Simulation summary

## amorphous Ga2O3, O atom (bonded to 3 Ga; 2.91 Å from the defect) (the higher in shift of 2 such) at interstitial H (charge -1; as H on metal; nearest metals Ga at 1.5 Å, Ga at 2.5 Å, Ga at 2.8 Å, Ga at 3.2 Å and Ga at 3.4 Å)
r2SCAN meta-GGA results
remark: not checked against measurements; a learned potential made the glass; usually not the lowest form at this charge; without the cell's charged background, about 0.2 eV higher per unit of positive charge; with the core hole its sign may differ
initial-state O 1s core-level binding energy shift relative to the O average in the defect-free film: -0.03 eV
ΔEB(O 1s, initial state) with respect to the same site in the defect-free cell: -0.50 eV

## amorphous In-Ga-Zn oxide (In:Ga:Zn = 1:4:1), O atom (bonded to 1 Ga and 2 Zn; 2.73 Å from the defect) at an O vacancy (charge +2; the missing O was bonded to 2 Ga and 1 Zn; nearest metals Ga at 2.3 Å, Zn at 2.4 Å, Ga at 2.6 Å, Ga at 3.5 Å and Ga at 3.6 Å)
r2SCAN meta-GGA results
remark: not checked against measurements; a learned potential made the glass; without the cell's charged background, about 0.2 eV higher per unit of positive charge; with the core hole its sign may differ
initial-state O 1s core-level binding energy shift relative to the O average in the defect-free film: -0.43 eV
ΔEB(O 1s, initial state) with respect to the same site in the defect-free cell: 0.41 eV

## amorphous In-Ga oxide (In:Ga = 1:2), O atom (bonded to 3 In; 2.54 Å from the defect) at interstitial H (charge -1; as H on metal; nearest metals Ga at 1.8 Å, In at 2.1 Å, In at 2.4 Å, In at 3.3 Å and Ga at 3.5 Å)
r2SCAN meta-GGA results
remark: not checked against measurements; a learned potential made the glass; usually not the lowest form at this charge; includes a lasting rearrangement of the glass; without the cell's charged background, about 0.2 eV higher per unit of positive charge; with the core hole its sign may differ
initial-state O 1s core-level binding energy shift relative to the O average in the defect-free film: -0.30 eV
ΔEB(O 1s, initial state) with respect to the same site in the defect-free cell: -0.48 eV

## amorphous indium gallium zinc oxide with an atomic ratio of In:Ga:Zn = 3:2:1, O atom (bonded to 2 In and 2 Ga; to 1 In and 2 Ga without the defect; 3.98 Å from the defect) at an O vacancy (charge +2; the missing O was bonded to 1 In and 2 Ga; nearest metals In at 1.9 Å, Ga at 2.2 Å, Ga at 2.7 Å, Ga at 3.4 Å and Ga at 3.5 Å)
r2SCAN meta-GGA results
remark: not checked against measurements; a learned potential made the glass; includes a lasting rearrangement of the glass; without the cell's charged background, about 0.2 eV higher per unit of positive charge; with the core hole its sign may differ
initial-state O 1s core-level binding energy shift relative to the O average in the defect-free film: -0.02 eV
ΔEB(O 1s, initial state) with respect to the same site in the defect-free cell: 0.48 eV

## amorphous indium zinc oxide with an atomic In:Zn ratio of 1:3, O atom (bonded to 4 Zn; 2.88 Å from the defect) at interstitial H (charge -1; as H on metal; nearest metals Zn at 1.7 Å, In at 1.9 Å, Zn at 2.2 Å, In at 2.5 Å and Zn at 2.9 Å)
r2SCAN meta-GGA results
remark: not checked against measurements; a learned potential made the glass; usually not the lowest form at this charge; without the cell's charged background, about 0.2 eV higher per unit of positive charge; with the core hole its sign may differ
initial-state O 1s core-level binding energy shift relative to the O average in the defect-free film: -0.28 eV
ΔEB(O 1s, initial state) with respect to the same site in the defect-free cell: -0.14 eV

## amorphous In-Zn oxide (In:Zn = 5:1), O atom (bonded to 4 In; 2.85 Å from the defect) at an O vacancy holding one H (charge +1; as H on metal; the missing O was bonded to 2 In and 1 Zn; nearest metals Zn at 1.9 Å, In at 2.2 Å, In at 2.6 Å, Zn at 2.7 Å and In at 3.3 Å)
r2SCAN meta-GGA results
remark: not checked against measurements; a learned potential made the glass; includes a lasting rearrangement of the glass; without the cell's charged background, about 0.2 eV higher per unit of positive charge; with the core hole its sign may differ
initial-state O 1s core-level binding energy shift relative to the O average in the defect-free film: -0.05 eV
ΔEB(O 1s, initial state) with respect to the same site in the defect-free cell: -0.08 eV

## amorphous In-Ga oxide (In:Ga = 3:1), O atom (neighbours Ga at 1.85 Å (which has 4 O), Ga at 1.94 Å (5 O), In at 2.09 Å (5 O); 2.83 Å from the defect) at an O vacancy holding one H (charge +1; as H on metal; the missing O was bonded to 3 In; nearest metals In at 2.2 Å, In at 2.5 Å, In at 2.6 Å, In at 2.8 Å and Ga at 3.0 Å)
r2SCAN meta-GGA results
remark: not checked against measurements; a learned potential made the glass; without the cell's charged background, about 0.2 eV higher per unit of positive charge; with the core hole its sign may differ
initial-state O 1s core-level binding energy shift relative to the O average in the defect-free film: 0.33 eV
ΔEB(O 1s, initial state) with respect to the same site in the defect-free cell: -0.28 eV

## amorphous gallium zinc oxide with an atomic Ga:Zn ratio of 1:5, O atom (bonded to 1 Ga and 2 Zn; 3.42 Å from the defect) at an O vacancy with one H 2.8 Å away (charge -1; as H on metal; the missing O was bonded to 1 Ga and 2 Zn; the metals nearest to the vacant site are Zn at 1.5 Å, Ga at 1.6 Å, Zn at 1.9 Å, Zn at 3.2 Å and Zn at 3.5 Å)
r2SCAN meta-GGA results
remark: not checked against measurements; a learned potential made the glass; metals trap two of the electrons, and in HSE06 such forms are almost never as stable as charge +1; without the cell's charged background, about 0.2 eV higher per unit of positive charge; with the core hole its sign may differ
initial-state O 1s core-level binding energy shift relative to the O average in the defect-free film: -0.65 eV
ΔEB(O 1s, initial state) with respect to the same site in the defect-free cell: -0.43 eV

## amorphous indium gallium oxide with an atomic In:Ga ratio of 1:1, O atom (bonded to 2 In and 1 Ga; to 2 In and 2 Ga without the defect; 1.68 Å from the defect) at interstitial H (charge +1; as a hydroxyl; nearest metals Ga at 2.5 Å, In at 2.7 Å, In at 2.7 Å, Ga at 2.8 Å and In at 3.1 Å)
r2SCAN meta-GGA results
remark: not checked against measurements; a learned potential made the glass; without the cell's charged background, about 0.2 eV higher per unit of positive charge; with the core hole its sign may differ
initial-state O 1s core-level binding energy shift relative to the O average in the defect-free film: -0.36 eV
ΔEB(O 1s, initial state) with respect to the same site in the defect-free cell: 0.04 eV

## amorphous indium gallium zinc oxide with an atomic ratio of In:Ga:Zn = 1:3:2, O atom (bonded to 1 Ga and 3 Zn; 2.84 Å from the defect) at an O vacancy holding one H (charge +1; as H on metal; the missing O was bonded to 2 Ga and 2 Zn; nearest metals Zn at 1.7 Å, Ga at 1.9 Å, Ga at 2.3 Å, Zn at 2.4 Å and Ga at 3.4 Å)
r2SCAN meta-GGA results
remark: not checked against measurements; a learned potential made the glass; without the cell's charged background, about 0.2 eV higher per unit of positive charge; with the core hole its sign may differ
initial-state O 1s core-level binding energy shift relative to the O average in the defect-free film: -0.30 eV
ΔEB(O 1s, initial state) with respect to the same site in the defect-free cell: 0.13 eV

## amorphous indium gallium zinc oxide with an atomic ratio of In:Ga:Zn = 2:3:1, O atom (bonded to 1 In and 2 Ga; 3.83 Å from the defect) (the lower in shift of 2 such) at interstitial H (charge +1; as a hydroxyl; nearest metals Ga at 2.5 Å, In at 2.6 Å, In at 2.6 Å, In at 2.8 Å and Zn at 3.2 Å)
r2SCAN meta-GGA results
remark: not checked against measurements; a learned potential made the glass; includes a lasting rearrangement of the glass; without the cell's charged background, about 0.2 eV higher per unit of positive charge; with the core hole its sign may differ
initial-state O 1s core-level binding energy shift relative to the O average in the defect-free film: -0.36 eV
ΔEB(O 1s, initial state) with respect to the same site in the defect-free cell: 0.17 eV

## amorphous In-Ga-Zn oxide (In:Ga:Zn = 3:1:1), O atom (bonded to 4 In; 3.23 Å from the defect) at an O vacancy with one H 2.9 Å away (charge -1; as H on metal; the missing O was bonded to 2 In, 1 Ga and 1 Zn; the metals nearest to the vacant site are Ga at 1.4 Å, In at 2.0 Å, In at 2.2 Å, Zn at 2.4 Å and Ga at 3.2 Å)
r2SCAN meta-GGA results
remark: not checked against measurements; a learned potential made the glass; the structure isn't a minimum in HSE06; it may ionize in a larger cell; metals trap two of the electrons, and in HSE06 such forms are almost never as stable as charge +1; without the cell's charged background, about 0.2 eV higher per unit of positive charge; with the core hole its sign may differ
initial-state O 1s core-level binding energy shift relative to the O average in the defect-free film: -0.34 eV
ΔEB(O 1s, initial state) with respect to the same site in the defect-free cell: -0.01 eV

## amorphous indium zinc oxide with an atomic In:Zn ratio of 2:1, O atom (bonded to 2 In and 2 Zn; 2.55 Å from the defect) at an O vacancy (charge 0; the missing O was bonded to 4 In; nearest metals In at 1.4 Å, In at 2.0 Å, In at 2.4 Å, In at 2.8 Å and Zn at 3.7 Å)
r2SCAN meta-GGA results
remark: not checked against measurements; a learned potential made the glass; with the core hole its sign may differ
initial-state O 1s core-level binding energy shift relative to the O average in the defect-free film: 0.12 eV
ΔEB(O 1s, initial state) with respect to the same site in the defect-free cell: 0.40 eV

## amorphous In-Ga-Zn oxide (In:Ga:Zn = 1:1:2), O atom (bonded to 1 Ga and 2 Zn; 3.97 Å from the defect) at interstitial H (charge +1; as a hydroxyl; nearest metals Zn at 2.4 Å, Zn at 2.6 Å, Ga at 2.6 Å, In at 2.8 Å and Ga at 2.8 Å)
r2SCAN meta-GGA results
remark: not checked against measurements; a learned potential made the glass; without the cell's charged background, about 0.2 eV higher per unit of positive charge; with the core hole its sign may differ
initial-state O 1s core-level binding energy shift relative to the O average in the defect-free film: -0.32 eV
ΔEB(O 1s, initial state) with respect to the same site in the defect-free cell: 0.20 eV

## amorphous gallium zinc oxide with an atomic Ga:Zn ratio of 1:1, O atom (bonded to 2 Ga and 2 Zn; to 1 Ga and 2 Zn without the defect; 2.93 Å from the defect) at an O vacancy (charge 0; the missing O was bonded to 3 Ga; nearest metals Ga at 1.6 Å, Ga at 1.7 Å, Ga at 2.4 Å, Zn at 3.0 Å and Zn at 3.4 Å)
r2SCAN meta-GGA results
remark: not checked against measurements; a learned potential made the glass; with the core hole its sign may differ
initial-state O 1s core-level binding energy shift relative to the O average in the defect-free film: -0.33 eV
ΔEB(O 1s, initial state) with respect to the same site in the defect-free cell: -0.02 eV

## amorphous indium gallium zinc oxide with an atomic ratio of In:Ga:Zn = 2:1:3, O atom (bonded to 2 In and 2 Zn; 3.05 Å from the defect) at an O vacancy holding one H (charge +1; as H on metal; the missing O was bonded to 4 In; nearest metals In at 2.1 Å, In at 2.2 Å, In at 2.4 Å, In at 2.7 Å and Zn at 3.0 Å)
r2SCAN meta-GGA results
remark: not checked against measurements; a learned potential made the glass; without the cell's charged background, about 0.2 eV higher per unit of positive charge; with the core hole its sign may differ
initial-state O 1s core-level binding energy shift relative to the O average in the defect-free film: -0.26 eV
ΔEB(O 1s, initial state) with respect to the same site in the defect-free cell: 0.19 eV

## amorphous In-Ga oxide (In:Ga = 1:5), O atom (neighbours Ga at 1.84 Å (which has 4 O), Ga at 1.89 Å (3 O), In at 2.48 Å (6 O); 2.78 Å from the defect) at interstitial H (charge -1; as H on metal; nearest metals Ga at 1.6 Å, Ga at 2.9 Å, In at 3.4 Å, In at 3.4 Å and Ga at 3.5 Å)
r2SCAN meta-GGA results
remark: not checked against measurements; a learned potential made the glass; usually not the lowest form at this charge; without the cell's charged background, about 0.2 eV higher per unit of positive charge; with the core hole its sign may differ
initial-state O 1s core-level binding energy shift relative to the O average in the defect-free film: -0.07 eV
ΔEB(O 1s, initial state) with respect to the same site in the defect-free cell: -0.27 eV

## amorphous In-Ga oxide (In:Ga = 2:1), O atom (bonded to 3 In and 1 Ga; 3.39 Å from the defect) at an O vacancy holding two H (charge +2; as one H on metal and a hydroxyl; the missing O was bonded to 4 In; nearest metals In at 2.1 Å, In at 2.2 Å, In at 2.5 Å, In at 2.6 Å and Ga at 3.6 Å)
r2SCAN meta-GGA results
remark: not checked against measurements; a learned potential made the glass; without the cell's charged background, about 0.2 eV higher per unit of positive charge; with the core hole its sign may differ
initial-state O 1s core-level binding energy shift relative to the O average in the defect-free film: -0.19 eV
ΔEB(O 1s, initial state) with respect to the same site in the defect-free cell: 0.02 eV

## amorphous gallium zinc oxide with an atomic Ga:Zn ratio of 5:1, O atom (bonded to 3 Ga; 3.66 Å from the defect) at interstitial H (charge +1; as a hydroxyl; nearest metals Ga at 2.5 Å, Ga at 2.6 Å, Ga at 3.1 Å, Ga at 3.4 Å and Ga at 3.5 Å)
r2SCAN meta-GGA results
remark: not checked against measurements; a learned potential made the glass; without the cell's charged background, about 0.2 eV higher per unit of positive charge; with the core hole its sign may differ
initial-state O 1s core-level binding energy shift relative to the O average in the defect-free film: -0.23 eV
ΔEB(O 1s, initial state) with respect to the same site in the defect-free cell: 0.33 eV

## amorphous In-Ga-Zn oxide (In:Ga:Zn = 3:1:2), O atom (bonded to 1 In, 1 Ga and 2 Zn; 2.60 Å from the defect) at interstitial H (charge +1; as a hydroxyl; nearest metals In at 2.4 Å, In at 2.4 Å, Ga at 2.4 Å, Zn at 2.6 Å and Zn at 3.2 Å)
r2SCAN meta-GGA results
remark: not checked against measurements; a learned potential made the glass; without the cell's charged background, about 0.2 eV higher per unit of positive charge; with the core hole its sign may differ
initial-state O 1s core-level binding energy shift relative to the O average in the defect-free film: 0.18 eV
ΔEB(O 1s, initial state) with respect to the same site in the defect-free cell: 0.07 eV

## amorphous indium gallium zinc oxide with an atomic ratio of In:Ga:Zn = 1:1:4, O atom (bonded to 1 Ga and 2 Zn; 2.98 Å from the defect) at an O vacancy (charge 0; the missing O was bonded to 2 Ga and 2 Zn; nearest metals Ga at 1.5 Å, Ga at 1.6 Å, Zn at 2.5 Å, Zn at 2.8 Å and Zn at 3.3 Å)
r2SCAN meta-GGA results
remark: not checked against measurements; a learned potential made the glass; includes a lasting rearrangement of the glass; with the core hole its sign may differ
initial-state O 1s core-level binding energy shift relative to the O average in the defect-free film: 0.05 eV
ΔEB(O 1s, initial state) with respect to the same site in the defect-free cell: -0.06 eV

## amorphous indium gallium zinc oxide with an atomic ratio of In:Ga:Zn = 2:1:2, O atom (bonded to 2 In and 1 Zn; to 3 In and 1 Zn without the defect; 2.81 Å from the defect) at an O vacancy holding one H (charge -1; as H on metal; the missing O was bonded to 3 In and 1 Ga; nearest metals Ga at 1.8 Å, In at 2.2 Å, In at 2.4 Å, In at 2.5 Å and Ga at 3.4 Å)
r2SCAN meta-GGA results
remark: not checked against measurements; a learned potential made the glass; it may ionize in a larger cell; metals trap two of the electrons, and in HSE06 such forms are almost never as stable as charge +1; without the cell's charged background, about 0.2 eV higher per unit of positive charge; with the core hole its sign may differ
initial-state O 1s core-level binding energy shift relative to the O average in the defect-free film: -0.41 eV
ΔEB(O 1s, initial state) with respect to the same site in the defect-free cell: -0.33 eV

## amorphous indium gallium zinc oxide with an atomic ratio of In:Ga:Zn = 5:1:3, O atom (bonded to 2 In and 2 Zn; 3.37 Å from the defect) at interstitial H (charge +1; as a hydroxyl; nearest metals Ga at 2.5 Å, In at 2.6 Å, In at 2.6 Å, In at 2.9 Å and In at 3.1 Å)
r2SCAN meta-GGA results
remark: not checked against measurements; a learned potential made the glass; without the cell's charged background, about 0.2 eV higher per unit of positive charge; with the core hole its sign may differ
initial-state O 1s core-level binding energy shift relative to the O average in the defect-free film: 0.22 eV
ΔEB(O 1s, initial state) with respect to the same site in the defect-free cell: 0.05 eV

## amorphous gallium zinc oxide with an atomic Ga:Zn ratio of 2:1, O atom (bonded to 3 Ga; 3.14 Å from the defect) at an O vacancy (charge +2; the missing O was bonded to 2 Ga and 1 Zn; nearest metals Ga at 2.0 Å, Ga at 2.3 Å, Zn at 2.5 Å, Ga at 3.1 Å and Ga at 3.4 Å)
r2SCAN meta-GGA results
remark: not checked against measurements; a learned potential made the glass; includes a lasting rearrangement of the glass; without the cell's charged background, about 0.2 eV higher per unit of positive charge; with the core hole its sign may differ
initial-state O 1s core-level binding energy shift relative to the O average in the defect-free film: 0.76 eV
ΔEB(O 1s, initial state) with respect to the same site in the defect-free cell: 0.26 eV

## amorphous indium zinc oxide with an atomic In:Zn ratio of 1:1, O atom (bonded to 2 In and 2 Zn; 2.91 Å from the defect) at interstitial H (charge -1; as H on metal; nearest metals Zn at 1.7 Å, Zn at 1.7 Å, Zn at 2.1 Å, In at 3.4 Å and Zn at 3.5 Å)
r2SCAN meta-GGA results
remark: not checked against measurements; a learned potential made the glass; usually not the lowest form at this charge; includes a lasting rearrangement of the glass; without the cell's charged background, about 0.2 eV higher per unit of positive charge; with the core hole its sign may differ
initial-state O 1s core-level binding energy shift relative to the O average in the defect-free film: 0.52 eV
ΔEB(O 1s, initial state) with respect to the same site in the defect-free cell: 0.05 eV

## amorphous InGaZnO4 of low density (4.75 g/cm³), O atom (bonded to 2 In and 2 Zn; 3.69 Å from the defect) at an O vacancy with one H 4.3 Å away (charge +1; as H on metal; the missing O was bonded to 2 In and 1 Ga; the metals nearest to the vacant site are Ga at 1.9 Å, In at 2.4 Å, In at 2.9 Å, Zn at 3.3 Å and Zn at 4.0 Å)
r2SCAN meta-GGA results
remark: not checked against measurements; a learned potential made the glass; without the cell's charged background, about 0.2 eV higher per unit of positive charge; with the core hole its sign may differ
initial-state O 1s core-level binding energy shift relative to the O average in the defect-free film: 0.39 eV
ΔEB(O 1s, initial state) with respect to the same site in the defect-free cell: 0.12 eV

## amorphous In-Zn oxide (In:Zn = 1:2), O atom (bonded to 4 Zn; 3.68 Å from the defect) at interstitial H (charge -1; as a hydroxyl; nearest metals Zn at 2.2 Å, Zn at 2.4 Å, Zn at 2.5 Å, Zn at 2.5 Å and Zn at 2.6 Å)
r2SCAN meta-GGA results
remark: not checked against measurements; a learned potential made the glass; it may ionize in a larger cell; metals trap two of the electrons, and in HSE06 such forms are almost never as stable as charge +1; includes a lasting rearrangement of the glass; without the cell's charged background, about 0.2 eV higher per unit of positive charge; with the core hole its sign may differ
initial-state O 1s core-level binding energy shift relative to the O average in the defect-free film: 0.10 eV
ΔEB(O 1s, initial state) with respect to the same site in the defect-free cell: 0.28 eV

## amorphous indium gallium zinc oxide with an atomic ratio of In:Ga:Zn = 4:1:1, O atom (bonded to 1 In and 2 Ga; 2.92 Å from the defect) at interstitial H (charge -1; as a hydroxyl; nearest metals In at 2.4 Å, Ga at 2.5 Å, In at 2.5 Å, In at 2.6 Å and Zn at 2.7 Å)
r2SCAN meta-GGA results
remark: not checked against measurements; a learned potential made the glass; it may ionize in a larger cell; metals trap two of the electrons, and in HSE06 such forms are almost never as stable as charge +1; includes a lasting rearrangement of the glass; without the cell's charged background, about 0.2 eV higher per unit of positive charge; with the core hole its sign may differ
initial-state O 1s core-level binding energy shift relative to the O average in the defect-free film: 0.18 eV
ΔEB(O 1s, initial state) with respect to the same site in the defect-free cell: 0.11 eV

## amorphous indium gallium zinc oxide with an atomic ratio of In:Ga:Zn = 1:3:6, O atom (bonded to 1 Ga and 3 Zn; 3.02 Å from the defect) at interstitial H (charge +1; as a hydroxyl; nearest metals Ga at 2.4 Å, Ga at 2.5 Å, Zn at 2.6 Å, Zn at 2.7 Å and Ga at 2.9 Å)
r2SCAN meta-GGA results
remark: not checked against measurements; a learned potential made the glass; without the cell's charged background, about 0.2 eV higher per unit of positive charge; with the core hole its sign may differ
initial-state O 1s core-level binding energy shift relative to the O average in the defect-free film: 0.03 eV
ΔEB(O 1s, initial state) with respect to the same site in the defect-free cell: 0.09 eV

## amorphous indium gallium zinc oxide with an atomic ratio of In:Ga:Zn = 2:1:1, O atom (bonded to 1 In, 1 Ga and 1 Zn; 2.49 Å from the defect) at interstitial H (charge -1; as a hydroxyl; nearest metals Ga at 2.4 Å, In at 2.5 Å, Ga at 2.7 Å, Zn at 2.7 Å and In at 2.7 Å)
r2SCAN meta-GGA results
remark: not checked against measurements; a learned potential made the glass; metals trap two of the electrons, and in HSE06 such forms are almost never as stable as charge +1; includes a lasting rearrangement of the glass; without the cell's charged background, about 0.2 eV higher per unit of positive charge; with the core hole its sign may differ
initial-state O 1s core-level binding energy shift relative to the O average in the defect-free film: -0.15 eV
ΔEB(O 1s, initial state) with respect to the same site in the defect-free cell: -0.10 eV

## amorphous In-Zn oxide (In:Zn = 1:5), O atom (bonded to 4 Zn; 2.59 Å from the defect) at an O vacancy holding one H (charge +1; as H on metal; the missing O was bonded to 4 Zn; nearest metals Zn at 1.9 Å, Zn at 2.0 Å, Zn at 2.2 Å, Zn at 2.3 Å and Zn at 2.7 Å)
r2SCAN meta-GGA results
remark: not checked against measurements; a learned potential made the glass; without the cell's charged background, about 0.2 eV higher per unit of positive charge; with the core hole its sign may differ
initial-state O 1s core-level binding energy shift relative to the O average in the defect-free film: 0.20 eV
ΔEB(O 1s, initial state) with respect to the same site in the defect-free cell: 0.14 eV

## amorphous Ga-Zn oxide (Ga:Zn = 1:2), O atom (bonded to 1 Ga and 3 Zn; 3.07 Å from the defect) at an O vacancy (charge +2; the missing O was bonded to 1 Ga and 2 Zn; nearest metals Zn at 2.1 Å, Zn at 2.1 Å, Ga at 2.5 Å, Zn at 2.9 Å and Zn at 3.3 Å)
r2SCAN meta-GGA results
remark: not checked against measurements; a learned potential made the glass; includes a lasting rearrangement of the glass; without the cell's charged background, about 0.2 eV higher per unit of positive charge; with the core hole its sign may differ
initial-state O 1s core-level binding energy shift relative to the O average in the defect-free film: 0.86 eV
ΔEB(O 1s, initial state) with respect to the same site in the defect-free cell: 0.23 eV